We ran r²SCAN on tetragonal Cu₅Mo (P4/mmm, tetragonal) and found that its hyperbolic spectral bandwidth Δ(ħω) is 0.00 eV and its mean imaginary part of the interband dielectric function from 800 to 2500 nm is 47. We ran r²SCAN on Ba2Ag3Zn4Al (P-4m2) and found that its hyperbolic spectral bandwidth Δ(ħω) is 0.00 eV and its mean imaginary part of the interband dielectric function from 800 to 2500 nm is 46. We ran r²SCAN on orthorhombic AuCaCdIn (Cmc2₁, orthorhombic) and found that its hyperbolic spectral bandwidth Δ(ħω) is 0.00 eV and its mean imaginary part of the interband dielectric function from 800 to 2500 nm is 31. We ran r²SCAN on Ti4Mo3Cu (Pmmm) and found that its hyperbolic spectral bandwidth Δ(ħω) is 0.00 eV and its mean imaginary part of the interband dielectric function from 800 to 2500 nm is 57. We ran r²SCAN on hexagonal CuSb₃Ti₅ (P6₃/mcm, hexagonal) and found that its hyperbolic spectral bandwidth Δ(ħω) is 0.00 eV and its mean imaginary part of the interband dielectric function from 800 to 2500 nm is 36. When rhombohedral Ag₂BaIn (R3̄m, rhombohedral) is calculated with r²SCAN, the hyperbolic spectral bandwidth Δ(ħω) is 0.00 eV and the mean imaginary part of the interband dielectric function from 800 to 2500 nm is 25. When orthorhombic Ca₂Cu₂In (Immm, orthorhombic) is calculated with r²SCAN, the hyperbolic spectral bandwidth Δ(ħω) is 0.00 eV and the mean imaginary part of the interband dielectric function from 800 to 2500 nm is 49. When tetragonal AgMg₆Rh (I4/mmm, tetragonal) is calculated with r²SCAN, the hyperbolic spectral bandwidth Δ(ħω) is 0.00 eV and the mean imaginary part of the interband dielectric function from 800 to 2500 nm is 38. When Fe3Co2 (I4/mmm) is calculated with r²SCAN, the hyperbolic spectral bandwidth Δ(ħω) is 0.00 eV and the mean imaginary part of the interband dielectric function from 800 to 2500 nm is 17. When tetragonal GeSY (P4/nmm, tetragonal) is calculated with r²SCAN, the hyperbolic spectral bandwidth Δ(ħω) is 0.85 eV and the mean imaginary part of the interband dielectric function from 800 to 2500 nm is 5.9. When orthorhombic Ba₂Mg₅Zn₅ (Pmmm, orthorhombic) is calculated with r²SCAN, the hyperbolic spectral bandwidth Δ(ħω) is 0.00 eV and the mean imaginary part of the interband dielectric function from 800 to 2500 nm is 41. We ran r²SCAN on orthorhombic Fe₂Pt (Immm, orthorhombic) and found that its hyperbolic spectral bandwidth Δ(ħω) is 0.00 eV and its mean imaginary part of the interband dielectric function from 800 to 2500 nm is 30.